First-principles data

compound, space group, system, measured, functional, remark, result
ZrO2, P42/nmc, "neutral O interstitial, 24-atom cell", "undoped ZrO2 (tetragonal, P42/nmc): band gap = 5.78 eV (direct)", HSE06@PBE, -, calculated largest spacing between adjacent energy levels near the Fermi level 5.410 eV; calculated gap between the highest occupied and lowest unoccupied levels 5.410 eV
C, Fd-3m, "P substituting for C, 1 in 54", -, PBEsol+D3(BJ), doubtful: it includes the strain energy of another functional's geometry, ΔE_sub 6.32 eV
CsTlClBr, P4mm, "Pb substituting for Tl, 1 in 8", -, DFT (PBE), doubtful, average distance from the dopant site to its nearest neighbor 2.748 angstrom
In3Se2S, Cm, "sheet, 2 layers", -, PBE+D3(BJ), -, mean nearest-neighbour (NN) spacing 2.594 angstrom; z_max − z_min of the atomic positions 13.71 angstrom; average interlayer spacing 8.262 angstrom
ordered InBr0.5I0.5, Amm2, "(010) facet, 11.6 Å thick film", -, DFT (r2SCAN), -, calculated direct band gap 1.834 eV
Y2PtZn, P4/mmm, "(110) facet, 12.6 Å thick film", -, DFT (PBEsol), -, calculated E_gap 0.00 eV
Si3Ge2Sn, P3m1, "neutral H interstitial (H_{i}), 24-atom cell, μi = μi(pure element)", -, PET-OMat-S (machine-learned potential), -, formation energy E_f 1.17 eV
NaCuO2, C2/m, "Ag substituting for Cu, 1 in 6", -, DFT (PBE), doubtful, ΔE_sub 1.28 eV
Nb6AsP5, Imm2, "(010) facet, 5.0 Å thick film", -, DFT (PBEsol), -, mean nearest-neighbour (NN) spacing 2.463 angstrom; slab thickness d between the centres of the outermost atoms 3.383 angstrom; shortest interatomic distance d_min 2.445 angstrom
OsFeNi2B4, Pm, -, -, DFT (PBE), -, enthalpy of formation -0.22 eV/atom
InSbSe2Te, -, two-dimensional (2D) nanosheet, -, DFT-LDA, doubtful, conduction band minimum below the vacuum level 5.27 eV
Ga2CS, R3m, "neutral Ga vacancy defect (v_{Ga}) (3-fold site), simulation box of 28 atoms", -, DFT (PBEsol), doubtful, cell spin magnetic moment 3 μB
nadorite (PbSbO2Cl), -, "(100) facet, 11.4 Å thick film", -, DFT (PBE), -, γ_surf 0.42 J m⁻²
PbCdSnTe3, P3m1, "neutral Te vacancy defect (v_{Te}) (next to 3 Pb and 3 Sn), simulation box of 24 atoms", -, DFT (r2SCAN), -, mean density of states in a window of roughly ±0.4 eV centred on EF 0.226 states/eV per atom
TiNbRu2, P4/mmm, "(110) facet, 4.4 Å thick film", -, DFT (PBE), -, γ_surf 2.14 J m⁻²
GeSi9C4, Cm, "Ga substituting for Si (site 4 of 9), 1 in 18", -, DFT (PBEsol), doubtful: it relaxed to a cell whose proportions differ from the given one's by over 8%, ΔE_sub 0.16 eV
galena (PbS), Fm-3m, "(110) facet, 4.2 Å thick film", PbS (Fm-3m): ionisation energy = 5 eV (photoemission threshold), hybrid DFT (HSE06), -, ionization energy 5.31 eV
NiAu, R-3m, -, -, DFT (PBE), -, average volume per atom 14.7 A^3/atom
ordered Si0.5Ge0.5, R-3m, "(10-10) facet, H-capped slab of thickness 4.6 Å", "Si0.5Ge0.5 (alloy, amorphous): optical gap = 1.45 eV (film, hydrogenated a-Si,Ge:H, about 50 at.% Ge, glow discharge, Tauc plot)", HSE06@PBE, -, calculated E_gap 2.78 eV
CaIn2P2, P63/mmc, "(11-20) surface, 8.0 Å film", -, DFT (PBEsol), -, γ_surf 0.86 J m⁻²
GeSi4C, P3m1, -, -, DFT (r2SCAN), -, lattice parameter a 3.627 angstrom; length of lattice vector c 9.064 angstrom
MgZn5O6, P3m1, "neutral interstitial O (O_{i}), simulation box of 36 atoms", -, DFT (r2SCAN), -, maximum change in position of a host atom 0.816 angstrom
hcp Pb, -, "(0001) facet, 17.5 Å thick film", -, DFT (PBEsol), -, mean density of states in a window of roughly ±0.2 eV centred on EF 0.514 states/eV per atom
ordered PtGe0.5Si0.5, Pmn2_1, "(100) facet, 7.3 Å thick film", -, DFT (r2SCAN), -, workfunction 4.86 eV
Mo4S5Se3, P3m1, "neutral Se-on-Mo antisite (site 4 of 4), 36-atom cell", -, PBE+D3(BJ), -, mean outward displacement of first-shell atoms from the defect site 0.130 angstrom; maximum change in position of a host atom 0.207 angstrom
CoGe, Pm-3m, "(110) facet, 12.2 Å thick film", -, AM05, -, workfunction 4.46 eV
chalcopyrite AgInS2, -, "neutral In vacancy defect (v_{In}), 32-atom cell, μi = μi(pure element)", -, DFT (r2SCAN), -, formation energy E_f 4.77 eV
Tl4GeSnF12, P-3m1, "neutral Tl interstitial, 36-atom cell", -, DFT-LDA, -, maximum change in position of a host atom 2.247 angstrom
Pb2ZrTiO6, I4mm, "substitutional F on the O site (F_{O}) (site 2 of 3), on 1 of 18 sublattice sites", -, DFT (PBEsol), doubtful, cell spin magnetic moment 0.483 μB; largest single-site spin moment (m_max) 0.147 μB
Ca2P, R-3m, "substitutional O on the P site (O_{P}), biaxial ε∥ = -1% on (0001), 25% O", -, DFT (PBEsol), -, mean density of states in a window of roughly ±0.4 eV centred on EF 0.509 states/eV per atom
Si, C2/m, "(001) facet, H-capped slab of thickness 17.3 Å", bulk Si (Fd-3m): band gap = 1.11 eV (300 K), DFT (r2SCAN), -, calculated E_gap 0.96 eV
NaBaP, P-62m, "(10-10) facet, 13.6 Å thick film", -, DFT (PBE), -, ionization energy 2.37 eV